According to HSE06, Pt at the Al position in sapphire (aluminum oxide) (q = +2, S = 1/2, approximately C1 symmetry) has a net spin on all the Al atoms of 0.00 electrons, a net spin on all the O atoms of 0.63 electrons and a net spin on all the Pt atoms of 0.37 electrons.